At the r2SCAN level, Ru2Ge3 in I4/mmm shows an electronic density of states near the Fermi level (within about 0.4 eV) of 0.446 states/eV per atom, a spin polarization ratio near the Fermi energy of 17.19 % and a largest on-site spin moment of 0.647 Bohr magnetons.
At the PBEsol level, an indium-for-aluminum substitution in YZn₂Al₂ in I4/mmm (1 in 10) shows an electronic density of states near the Fermi level (within about 0.4 eV) of 0.276 states/eV per atom.
According to AM05, Se substituting for P in MgPt5P in P4/mmm (1 in 4) has an electronic density of states near the Fermi level (within about 0.4 eV) of 0.388 states/eV per atom.
At the r2SCAN level, a tin-for-aluminum substitution (site 1 of 2) in D022 NbAl₃ (1 in 27) shows an electronic density of states near the Fermi level (within about 0.4 eV) of 0.152 states/eV per atom.
At the PBEsol level, NiPt3Si4Ge4 in P4/mmm shows an electronic density of states near the Fermi level (within about 0.4 eV) of 0.357 states/eV per atom and a mixing energy relative to NiSiGe and PtSiGe in the P4/mmm structure of 12.75 meV atom⁻¹.
According to r2SCAN, In substituting for Zn in CaZn2Ga3 in P6/mmm (1 in 12) has an electronic density of states near the Fermi level (within about 0.4 eV) of 0.330 states/eV per atom.
At the PBEsol level, a neutral zirconium-site vacancy in Zr₂Nb₂Pd in I4/mmm (25-atom cell) shows an electronic density of states near the Fermi level (within about 0.4 eV) of 0.937 states/eV per atom.
According to r2SCAN, Ba₄SrInAl₅ in P-6m2 has an electronic density of states near the Fermi level (within about 0.4 eV) of 0.624 states/eV per atom.
According to HSE12s, a silver-for-titanium substitution in TiNbCo₄Al₂ in P-4m2 (1 in 4) has an electronic density of states near the Fermi level (within about 0.4 eV) of 0.499 states/eV per atom.
According to v2-sregTM, Sc₃IrRhSn in I4/mmm has an electronic density of states near the Fermi level (within about 0.4 eV) of 0.492 states/eV per atom.
At the rMS-RPBEl level, Hf₆C₅ in R-3m shows an electronic density of states near the Fermi level (within about 0.4 eV) of 0.385 states/eV per atom.
According to PBEsol, CuNiZn₂Ge in P2/m has an electronic density of states near the Fermi level (within about 0.4 eV) of 0.281 states/eV per atom.